Calculated properties

Co2B [I4/mcm] | r²SCAN+rVV10 | ρ_calc: 8.34 g/cm^3 | E_hull (compound itself excluded from the hull): 7 meV atom⁻¹ | cohesive energy: 5.62 eV/atom | N(E_F): 0.42 per eV per atom [experiment: density 8.048 g/cm³ (X-ray)]
tetragonal BeCdTe2 [I-42d, #122] | vdW-DF3-opt2 | heat of formation: -0.35 eV/atom
trigonal BCFLu5 [P-3m1, #164] | r²SCAN (remark: the magnetic order is undecided) | maximum local magnetic moment: 0.31 μB | volume magnetization μ_0M: 0.09 T | Fermi-level spin polarization magnitude: 22 % | energy change from FM to the most stable non-FM ordering: -0.1 meV per magnetic atom
tetragonal Br4LiMn [I-4, #82] | r²SCAN+U | maximum local magnetic moment: 3.92 μB | volume magnetization μ_0M: 0.00 T | energy change from FM to the most stable non-FM ordering: -2 meV per magnetic atom
tetragonal LiNaS [P4/nmm, #129] | r²SCAN | ε_∞: 3.61 | frequency of the softest optical mode at the Brillouin-zone center: 140 cm^-1 | wavenumber of the highest vibrational mode at the Brillouin zone center with TO–LO splitting: 482 cm^-1 | lowest polar phonon frequency: 142 cm^-1 | birefringence in the static limit: 0.31
monoclinic O6SrV2 [C2/m, #12] | r²SCAN+rVV10 | ρ_calc: 3.62 g/cm^3 | E_hull (compound itself excluded from the hull): 41 meV atom⁻¹ | cohesive energy: 6.04 eV/atom
SrPt3Al2 [P6/mmm] | PBEsol | heat of formation: -1.01 eV/atom
orthorhombic FHOSr [Pmn21, #31] | r²SCAN | net magnetic moment μ: 0.00 μ_B/atom
orthorhombic O4SnW [Pnna, #52] | HSE06 | calculated VBM–CBM gap: 2.10 eV [experiment: band gap 1.7 eV (α, approximate)]
tetragonal CCa3Cu2N4 [P-4m2, #115] | HSE06 | calculated VBM–CBM gap: 1.15 eV
tetragonal LaNaS4Sn2 [I-4m2, #119] | r²SCAN+rVV10 | calculated direct band gap: 0.44 eV
orthorhombic Cs2Pd2S4W [C222, #21] | r²SCAN+rVV10 | ρ_calc: 5.81 g/cm^3 | cohesive energy: 4.39 eV/atom
RbAuCd4As2 [R-3m] | PBEsol | phonon-limited electrical resistivity at 300 K in the lowest-resistivity direction: 9.98 μΩ cm | maximum-to-minimum directional resistivity ratio: 50.64 | resistivity of a square wire of width 8 nm at 300 K: 27.0 μΩ cm
hexagonal ReRu3Y2 [P63/mmc, #194] | r²SCAN | calculated VBM–CBM gap: 0.00 eV
tetragonal Dy2O2Te [I4/mmm, #139] | r²SCAN | deformation potential constant for holes: 6.1 eV | AMSET-calculated p-type mobility at 300 K along the axis with the second-highest mobility: 37 cm²/Vs | AMSET electrical conductivity at 300 K for a hole concentration of 10¹⁹ cm⁻³: 55 S/cm
monoclinic GaN2P [P21, #4] | r²SCAN's bands fitted to HSE06's (with spin-orbit coupling) | E_CBM − E_VBM of the bands used (HSE06+SOC): 2.90 eV
SrAl2P2 [P63/mmc] | HSE06 | calculated VBM–CBM gap: 0.68 eV
K2Sr2OI4 [Ibam], temperature: 300 | Boltzmann equation in PET-MAD, on a structure that the potential relaxed and DFT didn't | average phonon thermal conductivity at 300 K from Boltzmann transport with an ML potential: 0.50 W/m-K | BTE-calculated κ_latt in the direction of easiest heat flow at 300 K (ML interatomic potential): 0.85 W/m-K | κ_L along the lowest-κ direction at 300 K (MLIP, BTE): 0.31 W/m-K | highest-to-lowest directional ratio of lattice thermal conductivity κ_l at 300 K obtained by solving the BTE with a machine learning potential (MLP): 2.80 | orientation-averaged phonon thermal conductivity at 300 K excluding phonon-isotope scattering (BTE with MLIP force constants): 0.50 W/m-K | phonon ⟨Γ/ω⟩ at 300 K (MLIP, BTE): 7.6 %
cubic ClLi [F-43m, #216] | r²SCAN | inverse absorption coefficient α⁻¹ at 30.4 nm from time-dependent density functional theory: 480.3 nm | inverse absorption coefficient α⁻¹ at 58.4 nm from time-dependent density functional theory: 16.4 nm | reflectance at a wavelength of 30.4 nm from time-dependent density functional theory: 0.18 % | reflectance at a wavelength of 58.4 nm from time-dependent density functional theory: 5.3 % | 1/e absorption depth at 30.4 nm normalised to that at 58.4 nm: 29.2
hexagonal LiRh4Y [P63mc, #186] | r²SCAN | mean atomic volume: 16.4 Å³/atom
Cs2SnSe3 [C2/m] | r²SCAN | ε_∞: 4.01
tetragonal Nb4TcTe4 [I4/m, #87] | r²SCAN, from the Fermi surface | ⟨ħω_p⟩: 1.66 eV
orthorhombic BrCuHgS [Pmma, #51] | r²SCAN+D4 | ρ_calc: 6.60 g/cm^3 | E_hull (compound itself excluded from the hull): 26 meV atom⁻¹ [experiment: BrCuHgS (orthorhombic): density 6.57 g/cm³ (298 K, experimental density)]
SrTa2V2O11 [Cm], wavelength: 1064 | at 1064 nm, r²SCAN carried to HSE06's gap by Miller's rule | largest phase-matchable effective SHG coefficient at 1064 nm: 1.15 pm/V | nonlinear optical figure of merit d²/n³ for phase matching at 1064 nm: 0.17 pm²/V² | orientationally averaged second-order non-linear coefficient d for a 1064 nm pump: 1.69 pm/V | maximum second-order NLO coefficient d with the second harmonic co-polarized with the 1064 nm pump: 3.33 pm/V